Calculated properties

- Mg3Y3PdCuGa (P-6), Cd substituting for Cu, 25% Cd: DFT (r2SCAN) density of states N(E) averaged over approximately E_F ± 0.4 eV 0.654 states/eV per atom